First-principles data

Crystal	Symmetry	Functional	avg. NN distance at the Sn site (12 neighbors) [Å]
Co3Au3Sn2	Pm	PBEsol	2.850
Ag2CuSn2	C2/m	PBEsol	3.046
Sc6ZrSnO2	Cm	r2SCAN	3.237
Au2Ag2Sn	C2/c	r2SCAN	2.989